1. Rb2PdAgF6 (space group I4/mmm), -3% uniaxial strain along [001], other dimensions held: GGA-PBEsol mean nearest-neighbour distance 2.253 Å, minimum distance from Ag to its nearest neighbors 2.199 Å, distance from Ag to its farthest first-shell neighbor 2.251 Å
2. SiO2 (space group No. 122): DFT-LDA (remark: doubtful) mean nearest-neighbour distance 1.608 Å
3. ScSbS3, sheet: GGA-PBEsol mean nearest-neighbour distance 2.515 Å, out-of-plane distance between the outermost atoms 6.763 Å, lattice parameter along the a axis 3.598 Å, unit-cell edge length b 13.94 Å, mean bond length between the Sc site and its 3 nearest neighbours 2.466 Å
4. Sn2HfGeO8 (space group No. 35), +3% [100] uniaxial strain, lateral dimensions fixed: DFT-LDA mean nearest-neighbour distance 1.983 Å, minimum distance from Ge to its nearest neighbors 1.901 Å, distance from Ge to its farthest first-shell neighbor 1.966 Å
5. AlS (space group P63mc), on the lattice of GaS: PBE+D3(BJ) mean nearest-neighbour distance 2.322 Å, mean bond length between the Al site and its 4 nearest neighbours 2.383 Å
6. MoW2TaSe8 (space group No. 25), under biaxial strain of +2% in the (010) plane, other dimensions fixed: PBE+D3(BJ) mean nearest-neighbour distance 2.556 Å, minimum distance from Se to its nearest neighbors 2.549 Å, distance from Se to its farthest first-shell neighbor 2.594 Å
7. Pd3Ti2 (space group No. 63), [010]–[001] shear strain: +3.6%: GGA-PBEsol mean nearest-neighbour distance 2.613 Å, minimum distance from Ti to its nearest neighbors 2.592 Å, distance from Ti to its farthest first-shell neighbor 3.167 Å
8. BiLiCl4, 2D sheet, in-plane εxx = εyy = -0.75%: GGA-PBE mean nearest-neighbour distance 2.677 Å, out-of-plane distance between the outermost atoms 3.141 Å, minimum distance from Cl to its nearest neighbors 2.625 Å, distance from Cl to its farthest first-shell neighbor 2.772 Å